We ran LDA on Pb₂SnTiO₆ in Fm3̄m (under biaxial strain of -2.25% in the (001) plane) and found that its theoretical lowest direct bandgap is 2.436 eV.
We ran r²SCAN+rVV10 on In2AlP3 in P3m1 and found that its volume per atom is 23.7 A^3/atom.
When B1 silicon carbide (under biaxial strain of +2% in the (001) plane) is calculated with non-SCC DFTB (tight binding), the lowest optical phonon frequency at Γ (imaginary shown as negative) is 742.6 cm-1.
We ran GGA-PBE on Al₄TiC₄ in P3̄m1 (in the unit cell of Al₄ZrC₄) and found that its avg. NN distance rNN is 2.055 angstrom and its average Ti-site bond length (6 nearest neighbors) is 2.311 angstrom.
We ran GFN1-xTB (tight binding) on HfSi4C5 in R3m and found that its bulk modulus is 171 GPa.
We ran RPBE on RbAu (rubidium auride) in Pm3̄m (under biaxial strain of +1.5% in the (001) plane) and found that its strain energy is 1.104 meV per atom and its average of the two in-plane principal stresses (tension taken as positive) is 0.297 GPa.
When GaAl₂B₃N₆ in P3m1 (sheared by +3% between the [112̄0] and [11̄00] axes) is calculated with HSE03, the theoretical energy gap is 4.56 eV.
When ordered GaSe₀.₁₂₅S₀.₈₇₅ in P3m1 (at 1 GPa) is calculated with PBE+D3(BJ), the volume per atom is 21.2 A^3/atom.
We ran GGA-PBEsol on Sc2YAl2N5 in R-3m (remark: without LO-TO splitting) and found that its ω_max(Γ) is 703 cm-1.
When CdZn₅S₅Se in P3m1 (under biaxial strain of +0.8% in the (101̄0) plane) is calculated with Stillinger-Weber (force field), the volume per atom is 21.3 A^3/atom.
When ZrTa2HfN4 in Cmmm (at 3 GPa) is calculated with r²SCAN+rVV10, the density of states within about 0.2 eV of the Fermi energy is 0.372 states/eV per atom.
When ordered GaP₀.₆₂₅As₀.₃₇₅ in Pm is calculated with GGA-PBE, the ΔEf is -0.38 eV per atom.